DFT results

- monoclinic Ag$_{3}$PdAu$_{2}$Sn$_{8}$ (space group #6): r²SCAN mean separation ⟨d⟩ between palladium and its 8 closest neighbors 2.814 Å, mean separation ⟨d⟩ between silver and its 8 closest neighbors 2.896 Å
- monoclinic La$_{2}$Pt$_{2}$NiPd$_{7}$ (space group #12): r²SCAN mean separation ⟨d⟩ between palladium and its 8 closest neighbors 2.735 Å, mean separation ⟨d⟩ between nickel and its 8 closest neighbors 2.611 Å